ordered K0.5Rb0.5MgBi in P4mm by DFT (PBEsol) => calculated lowest direct band-gap energy E_dir 0.435 eV